First-principles data

formula  space group  theory  density of states within about 0.2 eV of the Fermi level [states/eV per atom]
Ni5SiAs  #123  PBEsol  0.558